Simulation summary

At the optPBE-vdW level, a neutral missing yttrium atom (site 2 of 2) in CaY3Si8 in P-4m2, no. 115 (relative to the pure elements, supercell of 48 atoms) (remark: doubtful: it includes the strain energy of another functional's geometry) shows an E_form of 2.80 eV. According to vdW-DF, a neutral strontium self-interstitial in SrPtAl2Si in I4mm, no. 107 (relative to the pure elements, supercell of 25 atoms) (remark: doubtful: it includes the strain energy of another functional's geometry) has an E_form of 6.01 eV. According to r2SCAN meta-GGA, Rh4P4Se3S in R3, no. 146 (remark: doubtful) has an average electron effective mass of 0.55 m0. According to HSE06 hybrid DFT, lanthanum on the strontium site (site 2 of 2) in Sr3Cu4As4 in P-3m1, no. 164 (1 in every 9 substituted) has a substitution energy E_sub of -1.21 eV. According to r2SCAN meta-GGA, PdNi5(10-10) in P-3m1, no. 164 (thickness t = 8.8 Å) has a specific surface energy of 2.04 J/m2. At the WC level, BaMgCuAs2 in I-4m2, no. 119 shows a density of states N(E) averaged over approximately EF ± 0.2 eV of 0.478 states/eV per atom. At the optB86b-vdW level, Zr2Ti2PdAu in I-4m2, no. 119 shows a density of states N(E) averaged over approximately EF ± 0.4 eV of 0.785 states/eV per atom. At the r2SCAN meta-GGA level, Ga3N2P in P3m1, no. 156 shows a lattice parameter along the a axis of 3.395 Å, a lattice parameter c of 8.454 Å, a theoretical density of 5.278 g/cm³, a mean distance to the closest neighbouring atom of 2.011 Å and a shortest interatomic distance of 1.948 Å. According to DFT (PBEsol), W substituting for V in CaV2O6 in C2/m (1 in 6) has a lattice parameter along the a axis of 10.46 Å, a cell length b of 3.664 Å, a lattice parameter c of 7.172 Å, a ⟨d⟩ from the doped site to its 5 NNs of 1.861 Å and a volume change per atom of -0.643 %. According to HSEsol, SnPtO4(1 0 0) in Cmmm, no. 65 (thickness t = 6.5 Å) (remark: doubtful: it includes the strain energy of another functional's geometry) has a specific surface energy of 1.60 J/m2. At the r2SCAN meta-GGA level, scandium on the zirconium site in Zr2Ag3 in I4/mmm, no. 139 (1 in every 10 substituted) shows a lattice parameter along the a axis of 3.355 Å, a lattice parameter c of 17.46 Å, a ⟨d⟩ from the doped site to its 14 NNs of 3.205 Å and a volume change per atom of -0.031 %. According to rVV10, a sheet of InSb3S6 in P21/m (2 layers) (remark: doubtful: the cells may differ in a second way, such as a distortion that only some of them made, so their differences needn't come from the stated change) has an electron affinity of 4.68 eV. At the HISS level, a neutral missing cobalt atom in NbCo2Al3 in P4/mmm, no. 123 (periodic cell with 24 atoms) shows a density of states N(E) averaged over approximately EF ± 0.4 eV of 0.299 states/eV per atom. According to r2SCAN meta-GGA, Al substituting for Si (site 4 of 7) in Si7C3 in Cm (1 in 21) has a lattice parameter along the a axis of 11.33 Å, a cell length b of 3.305 Å, a lattice parameter c of 8.555 Å, a ⟨d⟩ from the doped site to its 2 NNs of 2.071 Å and a volume change per atom of 0.680 %. At the DFT (PBEsol) level, Sc6As5Se in C2/m, no. 12 shows a ΔHf of -1.50 eV/atom. According to r2SCAN meta-GGA, Ti2Ta2Nb2C3 in C2/m has a theoretical band-gap energy of 0.00 eV. At the r2SCAN meta-GGA level, silicon on the gallium site (5-fold site) in La2Rh4Ga3Al in C222, no. 21 (1 in every 9 substituted) shows a density of states N(E) averaged over approximately EF ± 0.4 eV of 0.518 states/eV per atom. According to HSE06 hybrid DFT, a neutral missing gold atom (next to 5 Au and 7 Cu) in Au5Cu7 in C2/m, no. 12 (periodic cell with 36 atoms) has a density of states N(E) averaged over approximately EF ± 0.4 eV of 0.228 states/eV per atom. According to r2SCAN meta-GGA, the (110) surface of Zr2Co3Si4 in Cmce (9.6 Å film) has a theoretical band-gap energy of 0.00 eV. At the r2SCAN meta-GGA level, bismuth on the niobium site (site 5 of 5) in Nb5CrCN5 in Pm, no. 6 (1 in every 10 substituted) (remark: not the ground state) shows a lattice parameter along the a axis of 4.439 Å, a cell length b of 4.442 Å, a lattice parameter c of 7.125 Å, a ⟨d⟩ from the doped site to its 6 NNs of 2.367 Å and a volume change per atom of 4.619 %. At the r2SCAN meta-GGA level, zinc on the magnesium site in Mg3Co4Si4 in I-43m, no. 217 (1 in every 12 substituted) shows a density of states N(E) averaged over approximately EF ± 0.4 eV of 0.399 states/eV per atom. At the OFR2 level, titanium on the hafnium site (13-fold site) in Hf4RhZn in P4/mmm, no. 123 (1 in every 16 substituted) shows a density of states N(E) averaged over approximately EF ± 0.4 eV of 0.660 states/eV per atom. At the DFT (PBEsol) level, a neutral B vacancy (site 4 of 8) in Co7NiB8 in Pm (32-atom cell) shows an average outward breathing displacement of the defect's nearest neighbours of -0.008 Å and a max. displacement of host atoms of 0.094 Å. According to PBEsol+DMFT, Ir4Co in C2/m, no. 12 has a largest local d moment surviving at long times in the paramagnet of 0.581 μB and a max. instantaneous d moment of 1.594 μB. At the PET-OMat-S (machine-learned potential) level, a neutral missing silver atom in Ca3Pd7Ag2 in C2/m, no. 12 (relative to the pure elements, supercell of 36 atoms) shows an E_form of 0.78 eV. At the DFT (PBEsol) level, a neutral Ba vacancy (site 2 of 2) in Ba2SrPbSe4 in P2/m (32-atom cell) (remark: doubtful) shows a total spin magnetic moment of the cell of 0.277 μB and a max. atomic spin moment ms of 0.037 μB. According to DFT (PBEsol), a neutral missing cerium atom in CeCuGe in P63/mmc, no. 194 (relative to the pure elements, supercell of 24 atoms) has an E_form of 3.38 eV. According to DFT (PBEsol), MnV2WO8 in Cmmm, no. 65 has a density of states N(E) averaged over approximately EF ± 0.4 eV of 0.597 states/eV per atom, a near-EF spin polarization of 23.24 % and a max. atomic spin moment ms of 3.071 μB. At the rev-vdW-DF2 level, In3Se4 in C2/m, no. 12 shows a density of states N(E) averaged over approximately EF ± 0.4 eV of 0.188 states/eV per atom. According to DFT-LDA, SrAgVTe3 in P21/m, no. 11 (remark: doubtful: it includes the strain energy of another functional's geometry) has a ΔHf of -0.60 eV/atom. According to HSE06 hybrid DFT, Ta2NbMo5(1 0 0) in I4/mmm, no. 139 (thickness t = 9.0 Å) has an electron work function of 4.56 eV. According to r2SCAN meta-GGA, a neutral missing gold atom (site 2 of 2) in MgAu6In in P-6m2, no. 187 (relative to the pure elements, supercell of 24 atoms) has an E_form of 0.39 eV.